1. 2 nm of Sn-doped HfO2 (isolated dopants) on an interfacial layer of SiO2 1.6 nm thick with a dipole of +0.3 V: HSE06 trap levels in multiphonon rate equations with Poisson's equation log₁₀ of the threshold voltage shift ΔVth in mV -0.677